{"formula": "an isolated pair of neutral In and Pt atoms", "case": "lowest electronic state found, spin-unrestricted", "xc": "scalar-relativistic r²SCAN", "⟨S²⟩ value at R = 1.5 Å": 0.76, "⟨S²⟩ value at R = 1.6 Å": 0.76, "⟨S²⟩ value at R = 1.8 Å": 0.76, "⟨S²⟩ value at R = 2 Å": 0.76, "⟨S²⟩ value at R = 2.2 Å": 0.76}
{"formula": "isolated system of one neutral sodium atom and one neutral lanthanum atom", "case": "different orbitals for different spins, lowest state found", "xc": "scalar-relativistic r²SCAN", "⟨S²⟩ value at R = 0.2 Å": 2.00, "⟨S²⟩ value at R = 0.25 Å": 2.00, "⟨S²⟩ value at R = 0.3 Å": 2.01, "⟨S²⟩ value at R = 0.35 Å": 2.01, "⟨S²⟩ value at R = 0.4 Å": 2.01, "⟨S²⟩ value at R = 0.45 Å": 2.01}
{"formula": "an isolated pair of neutral Ca and Cd atoms", "case": "lowest electronic state found, spin-unrestricted", "xc": "scalar-relativistic r²SCAN", "⟨S²⟩ value at R = 0.6 Å": 2.10, "⟨S²⟩ value at R = 0.7 Å": 2.01, "⟨S²⟩ value at R = 0.8 Å": 2.02, "⟨S²⟩ value at R = 0.9 Å": 2.02, "⟨S²⟩ value at R = 1 Å": 2.02, "⟨S²⟩ value at R = 1.1 Å": 2.02}
{"formula": "isolated system of one neutral beryllium atom and one neutral yttrium atom", "case": "different orbitals for different spins, lowest state found", "xc": "scalar-relativistic r²SCAN", "⟨S²⟩ value at R = 2.4 Å": 3.81}
{"formula": "an isolated pair of neutral Ar and W atoms", "case": "lowest electronic state found, spin-unrestricted", "xc": "scalar-relativistic r²SCAN", "⟨S²⟩ value at R = 0.3 Å": 2.01, "⟨S²⟩ value at R = 0.35 Å": 2.01, "⟨S²⟩ value at R = 0.4 Å": 2.03, "⟨S²⟩ value at R = 0.45 Å": 2.02, "⟨S²⟩ value at R = 0.5 Å": 2.02, "⟨S²⟩ value at R = 0.6 Å": 2.01}
{"formula": "isolated system of one neutral zinc atom and one neutral tantalum atom", "case": "different orbitals for different spins, lowest state found", "xc": "scalar-relativistic r²SCAN", "⟨S²⟩ value at R = 2.4 Å": 8.76, "⟨S²⟩ value at R = 2.6 Å": 8.77}
{"formula": "isolated system of one neutral tin atom and one neutral tellurium atom", "case": "different orbitals for different spins, lowest state found", "xc": "scalar-relativistic r²SCAN", "⟨S²⟩ value at R = 0.8 Å": 2.12, "⟨S²⟩ value at R = 0.9 Å": 0.00, "⟨S²⟩ value at R = 1 Å": 0.00, "⟨S²⟩ value at R = 1.1 Å": 0.00, "⟨S²⟩ value at R = 1.2 Å": 0.00, "⟨S²⟩ value at R = 1.3 Å": 0.00}
{"formula": "isolated system of one neutral nitrogen atom and one neutral silicon atom", "case": "different orbitals for different spins, lowest state found", "xc": "scalar-relativistic r²SCAN", "⟨S²⟩ value at R = 0.1 Å": 3.75, "⟨S²⟩ value at R = 0.125 Å": 0.75, "⟨S²⟩ value at R = 0.2 Å": 0.75, "⟨S²⟩ value at R = 0.25 Å": 0.76, "⟨S²⟩ value at R = 0.3 Å": 0.76, "⟨S²⟩ value at R = 0.35 Å": 0.76}
{"formula": "an isolated pair of neutral Ni and Cd atoms", "case": "lowest electronic state found, spin-unrestricted", "xc": "scalar-relativistic r²SCAN", "⟨S²⟩ value at R = 1.3 Å": 0.00, "⟨S²⟩ value at R = 1.4 Å": 0.14, "⟨S²⟩ value at R = 1.5 Å": 0.18, "⟨S²⟩ value at R = 1.6 Å": 0.20, "⟨S²⟩ value at R = 1.8 Å": 0.42, "⟨S²⟩ value at R = 2 Å": 2.03}
{"formula": "isolated system of one neutral oxygen atom and one neutral iridium atom", "case": "different orbitals for different spins, lowest state found", "xc": "scalar-relativistic r²SCAN", "⟨S²⟩ value at R = 0.2 Å": 0.76, "⟨S²⟩ value at R = 0.25 Å": 0.76, "⟨S²⟩ value at R = 0.3 Å": 0.76, "⟨S²⟩ value at R = 0.35 Å": 3.75, "⟨S²⟩ value at R = 0.4 Å": 3.76, "⟨S²⟩ value at R = 0.45 Å": 3.76}
{"formula": "isolated system of one neutral helium atom and one neutral yttrium atom", "case": "different orbitals for different spins, lowest state found", "xc": "scalar-relativistic r²SCAN", "⟨S²⟩ value at R = 1.3 Å": 1.08, "⟨S²⟩ value at R = 1.4 Å": 1.13, "⟨S²⟩ value at R = 1.5 Å": 1.16, "⟨S²⟩ value at R = 1.6 Å": 1.19, "⟨S²⟩ value at R = 1.8 Å": 1.24, "⟨S²⟩ value at R = 2 Å": 1.25}
{"formula": "isolated system of one neutral oxygen atom and one neutral bismuth atom", "case": "different orbitals for different spins, lowest state found", "xc": "scalar-relativistic r²SCAN", "⟨S²⟩ value at R = 0.5 Å": 3.76, "⟨S²⟩ value at R = 0.6 Å": 3.76, "⟨S²⟩ value at R = 0.7 Å": 0.76, "⟨S²⟩ value at R = 0.8 Å": 0.76, "⟨S²⟩ value at R = 0.9 Å": 3.76, "⟨S²⟩ value at R = 1 Å": 3.76}
{"formula": "an isolated pair of neutral Mn and Pt atoms", "case": "lowest electronic state found, spin-unrestricted", "xc": "scalar-relativistic r²SCAN", "⟨S²⟩ value at R = 0.7 Å": 3.79, "⟨S²⟩ value at R = 0.8 Å": 3.79, "⟨S²⟩ value at R = 0.9 Å": 3.80, "⟨S²⟩ value at R = 1 Å": 3.80, "⟨S²⟩ value at R = 1.1 Å": 3.80, "⟨S²⟩ value at R = 1.2 Å": 0.75}
{"formula": "an isolated pair of neutral Li and O atoms", "case": "lowest electronic state found, spin-unrestricted", "xc": "scalar-relativistic r²SCAN", "⟨S²⟩ value at R = 0.25 Å": 0.75, "⟨S²⟩ value at R = 0.3 Å": 0.75, "⟨S²⟩ value at R = 0.35 Å": 0.75, "⟨S²⟩ value at R = 0.4 Å": 0.75, "⟨S²⟩ value at R = 0.45 Å": 0.75, "⟨S²⟩ value at R = 0.5 Å": 0.75}
{"formula": "an isolated pair of neutral Al and Cr atoms", "case": "lowest electronic state found, spin-unrestricted", "xc": "scalar-relativistic r²SCAN", "⟨S²⟩ value at R = 0.45 Å": 0.76, "⟨S²⟩ value at R = 0.5 Å": 0.76, "⟨S²⟩ value at R = 0.6 Å": 0.76, "⟨S²⟩ value at R = 0.7 Å": 1.03, "⟨S²⟩ value at R = 0.8 Å": 1.56, "⟨S²⟩ value at R = 0.9 Å": 3.78}
{"formula": "isolated system of one neutral manganese atom and one neutral tellurium atom", "case": "different orbitals for different spins, lowest state found", "xc": "scalar-relativistic r²SCAN", "⟨S²⟩ value at R = 0.3 Å": 0.75, "⟨S²⟩ value at R = 0.35 Å": 1.76, "⟨S²⟩ value at R = 0.4 Å": 3.76, "⟨S²⟩ value at R = 0.45 Å": 3.77, "⟨S²⟩ value at R = 0.5 Å": 3.76, "⟨S²⟩ value at R = 0.6 Å": 3.76}
{"formula": "isolated system of one neutral chromium atom and one neutral antimony atom", "case": "different orbitals for different spins, lowest state found", "xc": "scalar-relativistic r²SCAN", "⟨S²⟩ value at R = 1.3 Å": 8.77, "⟨S²⟩ value at R = 1.4 Å": 8.85, "⟨S²⟩ value at R = 1.5 Å": 8.86, "⟨S²⟩ value at R = 1.6 Å": 4.04, "⟨S²⟩ value at R = 1.8 Å": 4.26, "⟨S²⟩ value at R = 2 Å": 4.64}
{"formula": "isolated system of one neutral germanium atom and one neutral lutetium atom", "case": "different orbitals for different spins, lowest state found", "xc": "scalar-relativistic r²SCAN", "⟨S²⟩ value at R = 2.4 Å": 3.83}
{"formula": "isolated system of one neutral helium atom and one neutral technetium atom", "case": "different orbitals for different spins, lowest state found", "xc": "scalar-relativistic r²SCAN", "⟨S²⟩ value at R = 1.3 Å": 3.75, "⟨S²⟩ value at R = 1.4 Å": 3.75, "⟨S²⟩ value at R = 1.5 Å": 3.75, "⟨S²⟩ value at R = 1.6 Å": 8.76, "⟨S²⟩ value at R = 1.8 Å": 8.76, "⟨S²⟩ value at R = 2 Å": 8.76}
{"formula": "isolated system of one neutral oxygen atom and one neutral chromium atom", "case": "different orbitals for different spins, lowest state found", "xc": "scalar-relativistic r²SCAN", "⟨S²⟩ value at R = 0.9 Å": 2.00, "⟨S²⟩ value at R = 1 Å": 2.01, "⟨S²⟩ value at R = 1.1 Å": 2.01, "⟨S²⟩ value at R = 1.2 Å": 6.01, "⟨S²⟩ value at R = 1.3 Å": 6.02, "⟨S²⟩ value at R = 1.4 Å": 6.04}
{"formula": "isolated system of one neutral cobalt atom and one neutral barium atom", "case": "different orbitals for different spins, lowest state found", "xc": "scalar-relativistic r²SCAN", "⟨S²⟩ value at R = 2.2 Å": 1.03}
{"formula": "an isolated pair of neutral Be and Rh atoms", "case": "lowest electronic state found, spin-unrestricted", "xc": "scalar-relativistic r²SCAN", "⟨S²⟩ value at R = 0.9 Å": 0.75, "⟨S²⟩ value at R = 1 Å": 0.75, "⟨S²⟩ value at R = 1.1 Å": 0.76, "⟨S²⟩ value at R = 1.2 Å": 0.78, "⟨S²⟩ value at R = 1.3 Å": 0.77, "⟨S²⟩ value at R = 1.4 Å": 0.78}
{"formula": "isolated system of one neutral krypton atom and one neutral iridium atom", "case": "different orbitals for different spins, lowest state found", "xc": "scalar-relativistic r²SCAN", "⟨S²⟩ value at R = 0.8 Å": 0.75, "⟨S²⟩ value at R = 0.9 Å": 0.75, "⟨S²⟩ value at R = 1 Å": 0.75, "⟨S²⟩ value at R = 1.1 Å": 0.75, "⟨S²⟩ value at R = 1.2 Å": 0.75, "⟨S²⟩ value at R = 1.3 Å": 0.76}
{"formula": "isolated system of one neutral cadmium atom and one neutral iodine atom", "case": "different orbitals for different spins, lowest state found", "xc": "scalar-relativistic r²SCAN", "⟨S²⟩ value at R = 2.4 Å": 0.75, "⟨S²⟩ value at R = 2.6 Å": 0.76}
{"formula": "isolated system of one neutral iron atom and one neutral cobalt atom", "case": "different orbitals for different spins, lowest state found", "xc": "scalar-relativistic r²SCAN", "⟨S²⟩ value at R = 0.6 Å": 8.75, "⟨S²⟩ value at R = 0.7 Å": 3.77, "⟨S²⟩ value at R = 0.8 Å": 1.22, "⟨S²⟩ value at R = 0.9 Å": 0.86, "⟨S²⟩ value at R = 1 Å": 0.76, "⟨S²⟩ value at R = 1.1 Å": 0.76}
{"formula": "an isolated pair of neutral Ar and As atoms", "case": "lowest electronic state found, spin-unrestricted", "xc": "scalar-relativistic r²SCAN", "⟨S²⟩ value at R = 3 Å": 3.75, "⟨S²⟩ value at R = 3.25 Å": 3.75, "⟨S²⟩ value at R = 3.5 Å": 3.75}
{"formula": "an isolated pair of neutral Re and Pb atoms", "case": "lowest electronic state found, spin-unrestricted", "xc": "scalar-relativistic r²SCAN", "⟨S²⟩ value at R = 1.6 Å": 1.03, "⟨S²⟩ value at R = 1.8 Å": 3.82, "⟨S²⟩ value at R = 2 Å": 3.85, "⟨S²⟩ value at R = 2.2 Å": 4.03, "⟨S²⟩ value at R = 2.4 Å": 4.38}
{"formula": "isolated system of one neutral strontium atom and one neutral silver atom", "case": "different orbitals for different spins, lowest state found", "xc": "scalar-relativistic r²SCAN", "⟨S²⟩ value at R = 2.2 Å": 0.76, "⟨S²⟩ value at R = 2.4 Å": 0.76, "⟨S²⟩ value at R = 2.6 Å": 0.76}
{"formula": "isolated system of one neutral helium atom and one neutral antimony atom", "case": "different orbitals for different spins, lowest state found", "xc": "scalar-relativistic r²SCAN", "⟨S²⟩ value at R = 0.8 Å": 0.76, "⟨S²⟩ value at R = 0.9 Å": 0.76, "⟨S²⟩ value at R = 1 Å": 0.76, "⟨S²⟩ value at R = 1.1 Å": 0.76, "⟨S²⟩ value at R = 1.2 Å": 0.76, "⟨S²⟩ value at R = 1.3 Å": 0.76}
{"formula": "isolated system of one neutral hydrogen atom and one neutral bismuth atom", "case": "different orbitals for different spins, lowest state found", "xc": "scalar-relativistic r²SCAN", "⟨S²⟩ value at R = 0.7 Å": 2.01, "⟨S²⟩ value at R = 0.8 Å": 2.01, "⟨S²⟩ value at R = 0.9 Å": 2.01, "⟨S²⟩ value at R = 1 Å": 2.01, "⟨S²⟩ value at R = 1.1 Å": 2.01, "⟨S²⟩ value at R = 1.2 Å": 2.01}
{"formula": "isolated system of one neutral nitrogen atom and one neutral tellurium atom", "case": "different orbitals for different spins, lowest state found", "xc": "scalar-relativistic r²SCAN", "⟨S²⟩ value at R = 1.6 Å": 0.76, "⟨S²⟩ value at R = 1.8 Å": 0.80}
{"formula": "isolated system of one neutral helium atom and one neutral lithium atom", "case": "different orbitals for different spins, lowest state found", "xc": "scalar-relativistic r²SCAN", "⟨S²⟩ value at R = 0.25 Å": 0.75, "⟨S²⟩ value at R = 0.3 Å": 0.75, "⟨S²⟩ value at R = 0.35 Å": 0.75, "⟨S²⟩ value at R = 0.4 Å": 0.75, "⟨S²⟩ value at R = 0.45 Å": 0.75, "⟨S²⟩ value at R = 0.5 Å": 0.75}